Calculated properties

hydroxylated monoclinic ZrO₂(-111) with 4.5 bridging OH nm⁻², reaction Zr(NMe2)4 → Zr(NMe2)3* + NMe2* (Zr(NMe2)4 = tetrakis(dimethylamido)zirconium) at a full inhibitor layer of (dimethylamino)trimethylsilane (bound by SiMe3(NMe2) + H* → SiC3H9* + C2H7N; 3.0 per nm²), 1.33 nm² cell | HSE06-D3(BJ)//r²SCAN+rVV10 (remark: not checked against measurements; a higher saddle may lie on the way; from a constrained structure, not a true saddle) | transition-state energy (relative to the separated reactants): 2.64 eV | activation barrier (from the adsorbed state): 3.44 eV | shift of the transition-state energy by the inhibitor (inhibited less uninhibited surface, each at its best site): 4.60 eV